InGaZnO4 quenched into the amorphous state at 3 K ps⁻¹, O atom (neighbours Zn at 2.04 Å (which has 4 O), Zn at 2.07 Å (5 O), In at 2.13 Å (5 O), In at 2.13 Å (6 O); 2.55 Å from the defect) at interstitial H (charge 0; as H on metal; nearest metals Zn at 1.7 Å, In at 2.4 Å, Ga at 2.5 Å, Ga at 2.6 Å and In at 3.0 Å); DFT (r2SCAN) (remark: a learned potential made the glass; this form is never the stable one in HSE06); local s spin magnetization inside the PAW sphere: 0.002 electrons; p-projected spin density integrated over the atomic PAW sphere: 0.047 electrons
amorphous SiO2, one He atom, at one cell's bottleneck, in a ring of 7 Si and 7 O atoms, centred 2.12 Å from the nearest atom of the undisturbed glass, closest contact He to O 2.35 Å; r2SCAN on r2SCAN+rVV10 geometries (remark: not checked against measurements; a learned potential made the glass); permeation barrier (highest point on the lowest-barrier path through the glass, relative to the free gas): 0.23 eV; migration energy Em (deepest site to the peak of the lowest-barrier path across the glass): 0.24 eV